CuAl5 (space group P2/m) by WC → mean density of states in a window of roughly ±0.2 eV centred on EF 0.377 states/eV per atom